- rutile GeO2 [P42/mnm], Au on Ge's site, net spin 0 μB at charge +1 and 1 μB at charge 0, in a metastable form at charge 0: HSE06 (remark: such values missed their lab check) emission width at 0 K (hole capture at charge 0) 0.63 eV
- monoclinic hafnium dioxide, Si-H pair (Si_{Hf}–H_{i}), net spin moment: 0 μB for charge +1, 1 μB for charge 0: DD-r²SCAN (remark: one charge is never the lowest (negative U); one vibration describes it poorly; the host also self-traps holes; such values missed their lab check) emission width at 0 K (hole capture at charge 0) 0.50 eV
- Si (silicon), C in an interstitial position (C_{i}), net spin moment: 0 μB for charge 0, 1 μB for charge -1: HISS (remark: such values missed their lab check) emission width at 0 K (electron capture at charge 0) 0.04 eV, emission width at 0 K (hole capture at charge -1) 0.17 eV
- monoclinic zirconium oxide [No. 14], Mn on the Zr site (Mn_{Zr}), net spin moment: 3 μB for charge 0, 4 μB for charge -1: r²SCAN (remark: such values missed their lab check) emission width at 0 K (electron capture at charge 0) 0.58 eV
- sinoite (disilicon dinitride oxide), Cr on the Si site (Cr_{Si}), net spin moment: 1 μB for charge +1, 2 μB for charge 0: HSE06 (remark: such values missed their lab check) emission width at 0 K (electron capture at charge +1) 0.62 eV
- beta-silicon nitride [No. 176], Al-O pair (Al_{Si}–O_{N}), 3-fold Si-coordinated N site, mean distance 1.73 Å, total magnetic moment 1 μB for q = -1 and 0 μB for q = -2: DD-r²SCAN (remark: one charge is never the lowest (negative U); the pair isn't bound at some charges; such values missed their lab check) emission width at 0 K (hole capture at charge -2) 0.65 eV
- GaP (gallium(III) phosphide), Os on the Ga site (Os_{Ga}), net spin moment: 1 μB for charge 0, 2 μB for charge -1: DD-r²SCAN (remark: the spin is unsure; such values missed their lab check) emission width at 0 K (electron capture at charge 0) 0.14 eV, emission width at 0 K (hole capture at charge -1) 0.15 eV
- HfZrO4 (HZO) [No. 7], Ta-H pair (Ta_{Hf}–H_{i}), total magnetization (μB): 1 for q = -1, 0 for q = -2, metastable minimum for q = -2: DD-r²SCAN (remark: a lower electronic state was found; the host also self-traps holes; such values missed their lab check) emission width at 0 K (hole capture at charge -2) 0.49 eV
- GaAs (gallium(III) arsenide), Be-vacancy pair (Be_{Ga}–V_{Ga}), total magnetization (μB): 0 for q = 0, 1 for q = -1, metastable minimum for q = -1: HISS (remark: the same atoms are lower as another defect; the spin is unsure; may be a broken-symmetry spin state; such values missed their lab check) emission width at 0 K (electron capture at charge 0) 0.16 eV, emission width at 0 K (hole capture at charge -1) 0.12 eV
- corundum (aluminium oxide), Fe in an interstitial position (Fe_{i}), net spin moment: 2 μB for charge +4, 1 μB for charge +3: r²SCAN (remark: an unsure charge correction; one charge would lose its carrier to a band; such values missed their lab check) emission width at 0 K (electron capture at charge +4) 0.68 eV
- bixbyite In2O3 [Ia-3], Zn on In's site, on the In site with 6 O neighbours at a mean 2.19 Å, net spin 1 μB at charge 0 and 0 μB at charge -1, in a metastable form at charge 0: HSE06 (remark: the same atoms are lower as another defect; such values missed their lab check) emission width at 0 K (electron capture at charge 0) 0.55 eV
- wurtzite GaN [P63mc], Cd on Ga's site next to Cd on Ga's site, net spin 3 μB at charge +1 and 2 μB at charge 0: r²SCAN (remark: the spin is unsure; one charge would lose its carrier to a band; such values missed their lab check) emission width at 0 K (electron capture at charge +1) 0.28 eV
- wurtzite AlN [P63mc], Si on Al's site next to a vacancy of N, net spin 1 μB at charge -1 and 0 μB at charge -2, in a metastable form at charge -2: DD-r²SCAN (remark: one charge is never the lowest (negative U); a lower electronic state was found; such values missed their lab check) emission width at 0 K (hole capture at charge -2) 0.55 eV
- cubic yttrium(III) oxide [No. 206], Ge on the Y site (Ge_{Y}), 6-fold O-coordinated Y site, mean distance 2.28 Å, total magnetic moment 1 μB for q = -2 and 0 μB for q = -3: DD-r²SCAN (remark: the host also self-traps holes; such values missed their lab check) emission width at 0 K (hole capture at charge -3) 0.50 eV
- cubic diamond (carbon), N-vacancy pair (N_{C}–V_{C}), net spin moment: 1 μB for charge 0, 2 μB for charge -1: DD-r²SCAN (remark: may be a broken-symmetry spin state; such values missed their lab check) emission width at 0 K (electron capture at charge 0) 0.22 eV, emission width at 0 K (hole capture at charge -1) 0.25 eV
- BN [F-43m], Cr on B's site, net spin 3 μB at charge 0 and 4 μB at charge -1: HISS (remark: such values missed their lab check) emission width at 0 K (electron capture at charge 0) 0.54 eV, emission width at 0 K (hole capture at charge -1) 0.55 eV
- 4H-SiC [P63mc], O on C's site next to Sc on Si's site, on the hexagonal site of C and the quasi-cubic site of Si, net spin 1 μB at charge 0 and 0 μB at charge -1: DD-r²SCAN (remark: such values missed their lab check) emission width at 0 K (hole capture at charge -1) 0.47 eV
- A-type lanthanum(III) oxide, vanadium on the La site, net spin moment: 0 μB for charge +2, 1 μB for charge +1: r²SCAN (remark: the host also self-traps holes; such values missed their lab check) emission width at 0 K (hole capture at charge +1) 0.49 eV
- low quartz (silicon dioxide), Zr-H pair (Zr_{Si}–H_{i}), net spin moment: 0 μB for charge +1, 1 μB for charge 0: HISS (remark: one charge is never the lowest (negative U); such values missed their lab check) emission width at 0 K (electron capture at charge +1) 0.59 eV, emission width at 0 K (hole capture at charge 0) 0.59 eV
- anatase titania [No. 141], N on the O site (N_{O}), total magnetization (μB): 0 for q = +1, 1 for q = 0, metastable minimum for q = +1: HSE06 (remark: one charge is never the lowest (negative U); a lower electronic state was found; such values missed their lab check) emission width at 0 K (electron capture at charge +1) 0.58 eV